When marcasite-type RuSb2 [Pnnm] (-1.2% biaxial strain in the (001) plane) is calculated with PET-MAD-S 1.6+D3(BJ) (machine-learned potential), the lowest optical phonon at the zone centre (negative if imaginary) is 94.24 cm⁻¹.
We ran DFT-r2SCAN on Li3NbS4 [P-43m] and found that its lowest optical phonon at the zone centre (negative if imaginary) is 93.51 cm⁻¹.